Calculated properties

| Compound | Space group | Method | 3d-projected local density of states at the Fermi level per eV per copper atom | 3p-projected local density of states at the Fermi level per eV per silicon atom |
|---|---|---|---|---|
| Mg6CuSi | Amm2 | r²SCAN | 0.051 | 0.45 |